| compound | symmetry | functional | result |
|---|---|---|---|
| monoclinic Ag1 In5 Se8 | C2, monoclinic | r2SCAN+rVV10 shifted to the HSE06 gap | refractive index at 589 nm (at 17° from c) 2.91; refractive index at 589 nm (at 17° from a) 2.92; refractive index at 589 nm (along b) 2.94 |
| tetragonal As1 P2 Rb1 Zn4 | P4/mmm, tetragonal | r2SCAN shifted to the HSE06 gap | refractive index at 589 nm (across c) 3.51; refractive index at 589 nm (along c) 3.37 |
| monoclinic C₁₂H₈Cl₂N₄Ni | P2₁/c, monoclinic | r2SCAN+rVV10 shifted to the HSE06 gap | refractive index at 589 nm (at 14° from a) 1.61; refractive index at 589 nm (along b) 1.93; refractive index at 589 nm (at 15° from c) 1.99 |
| monoclinic K3 Se6 Tb2 Tm1 | C2/m, monoclinic | r2SCAN+rVV10 shifted to the HSE06 gap | refractive index at 589 nm (perpendicular to the ab plane) 2.30; refractive index at 589 nm (along a) 2.48; refractive index at 589 nm (along b) 2.48 |
| tetragonal Ac1 Cr2 Na1 O8 | I-4m2, tetragonal | r2SCAN shifted to the HSE06 gap | refractive index at 589 nm (across c) 2.04; refractive index at 589 nm (along c) 2.16 |
| TbErAg2Se4 | Cmm2 | r2SCAN shifted to the HSE06 gap | refractive index at 589 nm (along a) 3.08; refractive index at 589 nm (along b) 3.08; refractive index at 589 nm (along c) 3.04 |
| C3H4N2OS | P21/c | r2SCAN+rVV10 shifted to the HSE06 gap | refractive index at 589 nm (at 21° from a) 1.62; refractive index at 589 nm (along b) 1.87; refractive index at 589 nm (at 34° from c) 2.08 |
| triclinic S3 Se1 Sn2 | P-1, triclinic | r2SCAN+rVV10 shifted to the HSE06 gap | refractive index at 589 nm (nearly perpendicular to the bc plane) 2.79; refractive index at 589 nm (at 23° from b) 2.96; refractive index at 589 nm (at 8° from c) 2.97 |